Computed values

formula	symmetry	measured	theory	remark	E_f [eV atom⁻¹]
trigonal ZnHg2STe2	P3m1	-	SG4	-	-0.16
monoclinic Sc6GeC	P2/m	-	PBEsol	-	-0.22
tetragonal Zr2V4TaMoGe4	I4mm	-	N12	-	-0.62
monoclinic MnFe6	C2/m	-	r2SCAN	not the ground state; doubtful: it relaxed to a cell whose proportions differ from the given one's by over 8%	0.11
ZrScTi2Ni8In4	I4/mmm	-	mBEEF	doubtful: it includes the strain energy of another functional's geometry	-0.46
Al6N3As2Sb	Cm	-	optB88-vdW	doubtful: it includes the strain energy of another functional's geometry	-0.78
Sn2Ge3S2Se3	R3m	-	r2SCAN	-	-0.25
rhombohedral Bi3SbSeTe5	R3m	-	rev-vdW-DF2	-	-0.22
mu-Ta6Ni7	-	-	HSE06	-	-0.16
tetragonal Ir5CuAl4	P4/mmm	-	PBEsol	-	-0.70
Hf3PdCoNiAl3	P-6	-	LDA	doubtful: it includes the strain energy of another functional's geometry	-0.71
CaF2-type FeSi2	-	FeSi2 (Cmce): formation enthalpy -0.269 eV/atom (298 K)	HSE06	doubtful: it includes the strain energy of another functional's geometry	0.23
orthorhombic Ta2RuCo3Ni2	Cmmm	-	vdW-DF-cx	doubtful: it includes the strain energy of another functional's geometry	-0.29
orthorhombic Sc4W3S	Cmmm	-	HSE06	-	0.39
Li2SiWO6	R3	-	MS2	-	-2.28
orthorhombic TaMoW6	Cmmm	-	PET-OMat-S (machine-learned potential)	-	-0.05
tetragonal FePt2Cd	P4/mmm	-	PBEsol	-	-0.25
HfZr4C4O	I4/mmm	-	PBEsol	-	-1.31
monoclinic Pt3Se4	C2/m	-	PBEsol	-	-0.21
orthorhombic La2Sn2Ge	Cmcm	-	r2SCAN	-	-0.74
NiTa2O6	P42/mnm	-	r2SCAN	-	-2.72
LiZnSeH	R-3m	-	PBEsol+D3(BJ)	doubtful: it includes the strain energy of another functional's geometry	-0.53
tetragonal Y2IrCo	P4/mmm	-	PBEsol	-	-0.45
W2GeSi3	Cm	-	r2SCAN	-	-0.18
monoclinic Ag3AuZn	C2/c	-	PET-OMat-S (machine-learned potential)	-	-0.08
monoclinic Cr5Al	C2/m	-	WC	doubtful: it includes the strain energy of another functional's geometry	-0.01
cubic TaNi3	Pm-3m	-	PET-OMat-S (machine-learned potential)	-	-0.21
rhombohedral La3Ir7Pd2	R-3m	-	r2SCAN	-	-0.63
monoclinic Ca2Al3GaSe8	Pm	-	vdW-DF-C09	doubtful: it includes the strain energy of another functional's geometry	-1.21
hexagonal La12CoAuIn4	P-62m	-	PET-OMat-S (machine-learned potential)	-	-0.37
orthorhombic SrMgO2	Cmcm	-	r2SCAN+D3(BJ)	doubtful: it includes the strain energy of another functional's geometry	-2.97
orthorhombic UCo2Ni2Sn	Imm2	-	r2SCAN	doubtful: it includes the strain energy of another functional's geometry	-0.05